First-principles data

At the r²SCAN ΔSCF on r²SCAN+rVV10 geometries level, a B atom (in B2H6; bonded to 3 H, and to N of the surface) of reacted B2H6 (rearranged) on bare GaN (10$\bar{1}$0) substrate (coverage 1.01 per nm²) (remark: its lab check passed, but had no case like this; other products may be lower) shows a binding energy E$_b$ of the boron 1s level with respect to the vacuum level of the surface without adsorbates (calibrated to one measured line) of 194.56 eV.

At the r²SCAN ΔSCF on r²SCAN+rVV10 geometries level, a B atom (in BCl2; bonded to 2 Cl, and to 2 O of the surface) of reacted BCl3 (split into BCl2 (on Ga and O) and Cl (on Ga)) on β-Ga$_2$O$_3$ (010) surface without adsorbates (coverage 0.73 per nm²) (remark: its lab check passed, but had no case like this; the surface is metastable, as it has a lower form; other products may be lower) shows a binding energy E$_b$ of the boron 1s level with respect to the vacuum level of the surface without adsorbates (calibrated to one measured line) of 199.32 eV.

According to r²SCAN ΔSCF on r²SCAN+rVV10 geometries, a B atom (in B2H5; bonded to 4 H and B) of the adsorbed product of the step B2H6 → H* + B2H5* (B2H6 dissociates at its B-H bond) on pristine Co(0001) (coverage 1.19 per nm²) (remark: its lab check passed, but had no case like this; the product may have lower forms) has a B 1s core-level binding energy relative to E$_F$ (calibrated against one experimental peak) of 188.61 eV.

At the HSE06 ΔSCF on r²SCAN+rVV10 geometries level, a B atom (bonded to 3 F, and to O of the surface) of intact adsorbed BF3 on aminated monoclinic HfO$_2$(001) with 3.8 × 10¹⁴ cm⁻² bridging NH$_2$ and 3.8 × 10¹⁴ cm⁻² bridging OH (coverage 0.95 per nm²) (remark: its lab check passed, but had no case like this; the surface is metastable, as it has a lower form) shows a binding energy E$_b$ of the boron 1s level with respect to the vacuum level of the surface without adsorbates (calibrated to one measured line) of 198.40 eV.